{"formula": "TiN", "sg": "Fm-3m, #225", "case": "ordered alloy with F substituting for 1 of 8 N atoms, neutral Ti8N7F cell of symmetry Fm-3m, in tension along [100], other stresses relaxed", "xc": "DFT (r2SCAN)", "shortest Ti-F distance (among the unstrained crystal's neighbours, at the highest stress) [Å]": 2.22, "longest Ti-F distance (among the unstrained crystal's neighbours, at the highest stress) [Å]": 2.72, "shortest Ti-N distance (among the unstrained crystal's neighbours, at the highest stress) [Å]": 1.96, "longest Ti-N distance (among the unstrained crystal's neighbours, at the highest stress) [Å]": 2.41}